{"formula": "a-InGaZnO4 (low density, 5.53 g/cc)", "case": "O atom (bonded to 2 Ga and 1 Zn at 1.82 to 1.96 Å), pristine, quenched model 8", "xc": "HSE06 on r²SCAN geometries", "remark": "such values missed their lab check; a learned potential made the glass", "C_Q(¹⁷O) [MHz]": 4.47}